MS1 gives a bismuth-on-tin substitution in Ag<sub>2</sub>FeSnS<sub>4</sub> in Fmm2 (1-in-4 replacement) (remark: doubtful) a net spin moment of the cell of 0.337 μB and a largest spin moment on one atom of 3.296 μB.

PBEsol gives CsSnBiI4Br2 in Cc a mean distance from Br to its 2 nearest neighbours of 2.911 Å and a mean distance from I to its 2 nearest neighbours of 3.124 Å.

PBEsol predicts that Sc<sub>3</sub>Te<sub>4</sub> in C2/m has a bulk modulus of 49 GPa.

r2SCAN gives ScTi<sub>5</sub>Co<sub>6</sub> in C2/m a density of states within about 0.4 eV of the Fermi level of 0.534 states/eV per atom, a spin polarisation near the Fermi level of 60.77 % and a largest spin moment on one atom of 1.382 μB.

HSE06+D3(BJ) predicts that an ultrathin sheet of TaMoS<sub>3</sub>Se in Cm (1 monolayer) (remark: doubtful) has a work function of 5.98 eV.

MS1 gives Ta<sub>3</sub>TiV<sub>4</sub>Si<sub>4</sub> in I4mm a density of states within about 0.4 eV of the Fermi level of 0.475 states/eV per atom.

r2SCAN predicts that neutral antisite chromium on the silicon sublattice in Cr<sub>5</sub>MnSi<sub>2</sub> in P-4m2 (32-atom host supercell, chemical potentials taken from the elemental phases) has a formation energy of 2.43 eV.

PET-MAD-S 1.6 (machine-learned potential) predicts that a neutral Mo vacancy in V3Mo2Rh in P4/mmm (24-atom cell, from the pure elements) has a formation energy of 3.17 eV.

vdW-DF-cx gives a tungsten-on-hafnium substitution (13-fold site) in Hf<sub>3</sub>TaRu<sub>2</sub> in P4/mmm (1-in-12 replacement) a density of states within about 0.4 eV of the Fermi level of 0.626 states/eV per atom.

r2SCAN+D4 predicts that an ultrathin sheet of InBi<sub>2</sub>Te<sub>4</sub> in R-3m (1 monolayer) has a density of states within about 0.2 eV of the Fermi level of 0.489 states/eV per atom.

HSE06 gives a tellurium-on-antimony substitution in Ga<sub>2</sub>AlPSb<sub>2</sub> in Cm (1-in-10 replacement) (remark: doubtful: it includes the strain energy of another functional's geometry) a substitution energy of 0.69 eV.

r2SCAN predicts that the CsAg<sub>3</sub>Se<sub>2</sub> (100) surface in C2/m (22.8 Å slab) has an ionization potential of 3.93 eV.